DFT results

At the r2SCAN on r2SCAN+rVV10 geometries level, intact adsorbed H2O on (-111)-oriented monoclinic ZrO2 after surface hydroxylation (4.5 × 10¹⁴ OH/cm² in bridging sites) (areal coverage of 0.75 per square nanometer) (remark: a bond of the surface opens) shows a vacuum-level shift upon adsorption (vs. the adsorbate-free surface) of -0.04 eV.

According to r2SCAN on r2SCAN+rVV10 geometries, intact adsorbed AlMe3 on clean GaAs(110) (areal coverage of 0.74 per square nanometer) has a vacuum-level shift upon adsorption (vs. the adsorbate-free surface) of -0.25 eV.

According to r2SCAN on r2SCAN+rVV10 geometries, intact adsorbed hexafluorobutadiene on bare monoclinic HfO2(001) (coverage 0.95 per nm²) (remark: the surface is metastable, as it has a lower form; at best metastable, as a reacted form is lower; a bond of the surface opens) has a vacuum-level shift upon adsorption (vs. the adsorbate-free surface) of 0.11 eV.

According to r2SCAN on r2SCAN+rVV10 geometries, intact adsorbed SiMe3(NMe2) on amorphous Si3N4 surface with 4.3 NH2 and 4.3 NH groups per nm² (areal coverage of 0.86 per square nanometer) (remark: one small patch, and a learned potential made the glass; the surface is metastable, as it has a lower form) has a vacuum-level shift upon adsorption (vs. the adsorbate-free surface) of -0.19 eV.

According to r2SCAN on r2SCAN+rVV10 geometries, intact adsorbed Al(OiPr)3 on hydroxylated α-Al2O3(0001) surface with 15.3 bridging OH groups per nm² (areal coverage of 0.73 per square nanometer) has a vacuum-level shift upon adsorption (vs. the adsorbate-free surface) of 0.13 eV.

According to r2SCAN on r2SCAN+rVV10 geometries, intact adsorbed AlEt3 on p(2×2) asymmetric-dimer reconstruction of clean Ge(100) (areal coverage of 0.78 per square nanometer) (remark: at best metastable, as a reacted form is lower) has a vacuum-level shift upon adsorption (vs. the adsorbate-free surface) of 0.02 eV.